1. Cs₂O [No. 164]: DFT-HSE06 calculated E_gap 2.09 eV; vs observed: Cs2O (R-3m): band gap = 2.0 eV (approximate)
2. Sc3TeS [P21/m], (20-3) surface: DFT-r2SCAN work function 3.13 eV
3. CdHg₄Te₅ [No. 46]: r2SCAN+rVV10 compression modulus 17 GPa
4. RhRu₇Ge₁₂ [No. 18]: DFT-r2SCAN magnetization M 0.00 Bohr magnetons per atom
5. Ta₈Cs₈Si₈TeS₃₉ [No. 1]: HSEsol magnetization M 0.00 Bohr magnetons per atom
6. In32Te15S31Cl2 [Cm]: DFT-r2SCAN magnetization M 0.00 Bohr magnetons per atom
7. GaNi₂CuSr₂Te₂O₁₂ [No. 2]: r2SCAN+U theoretical density 5.43 g cm⁻³, energy above the convex hull of competing phases 50 meV/atom
8. Zr₆C₂N [No. 12]: DFT-r2SCAN calculated E_gap 0.00 eV
9. Fe2GeO4 [Fd-3m]: r2SCAN+U magnetization M 0.00 Bohr magnetons per atom
10. CoY₃ [No. 62]: DFT-r2SCAN theoretical density 5.12 g cm⁻³, energy above the convex hull of competing phases 28 meV/atom, cohesive energy (E_coh) 4.30 eV per atom, density of states at the Fermi energy 0.98 per eV per atom
11. In₄Ba₃O₉ [No. 155]: DFT-r2SCAN mean atomic volume 15.4 Å3/atom
12. Sc₄Mg₃O₉ (203) [No. 12]: DFT-PBEsol γ_surf 1.46 J m-2
13. GaMoO4 [C2/m]: DFT-r2SCAN energy advantage of parallel spin alignment over the best alternative arrangement -2 meV per magnetic atom
14. Pb₃Ca₃KCl₁₃ [No. 146]: DFT-r2SCAN mean atomic volume 28.2 Å3/atom
15. GaV₈C₄ [No. 12]: r2SCAN+rVV10 formation energy -0.55 eV per atom
16. SnPbCa₂Si₂O₁₀ [No. 11]: DFT-r2SCAN formation energy -2.48 eV per atom